Calculated properties

* tetragonal Hf₄MnCu (P4/mmm, #123): HSE06 theoretical VBM–CBM gap 0.00 eV
* tetragonal ordered Sn₀.₅Ge₀.₅O₂ (I4₁/amd, #141): r²SCAN C13 139.3 GPa, C33 424.6 GPa, C44 77.19 GPa, Hill-averaged Poisson ratio 0.323, longitudinal wave speed c_L in a polycrystal 7.143 km s⁻¹, polycrystalline transverse sound velocity 3.650 km s⁻¹